Computed values

Q: What does PBE+D3(BJ) give for an isolated sheet of TaReS₄ (Pm) (3 layers) (remark: doubtful)?
A: The electron affinity is 4.53 eV.